Computed values

Q: What does r²SCAN+U+rVV10 give for TlCdVBr6 (C2)?
A: The magnetization M is 0.0 Bohr magnetons per atom.

Q: What does r²SCAN+rVV10 give for CdBi2 (Pnnm)?
A: The color coordinate L* is 85, the a* coordinate in CIELAB color space is -1, the colour coordinate b* is 6 and the C*ab is 6.

Q: What does DFT-r2SCAN give for monoclinic GaZnPdMg2 (P21/m, no. 11)?
A: The shortest Pd–Ga bond length is 2.54 Å, the shortest Zn–Ga bond length is 2.60 Å, the shortest Mg–Zn bond length is 2.69 Å and the shortest Mg–Ga bond length is 2.80 Å.

Task: estimate the DFT-r2SCAN result for orthorhombic FeSr3N3 (Cmcm, no. 63).
Answer: convex hull distance ΔE_hull 55 meV atom⁻¹, cohesive energy 4.24 eV/atom and density 4.76 g cm⁻³